DFT results

When a single C atom inserted into amorphous W2C (one supercell, lowest-energy site, W at 2.03, 2.07, 2.09, 2.12 and 2.18 Å) is calculated with r2SCAN (remark: a learned potential made the glass), the vibrational frequency of C in the fixed host (lowest of three modes) is 514 cm⁻¹, the vibrational frequency of C in the fixed host (middle of three modes) is 691 cm⁻¹ and the vibrational frequency of C in the fixed host (highest of three modes) is 764 cm⁻¹.
We ran r2SCAN on a single C atom inserted into amorphous W36Si14N50 (in one cell, at the most stable site, with nearby atoms Si 1.82, W 2.19, W 2.20, W 2.31, W 2.45, W 2.71 Å away) (remark: a learned potential made the glass) and found that its vibrational frequency of C in the fixed host (lowest of three modes) is 398 cm⁻¹, its vibrational frequency of C in the fixed host (middle of three modes) is 495 cm⁻¹ and its vibrational frequency of C in the fixed host (highest of three modes) is 783 cm⁻¹.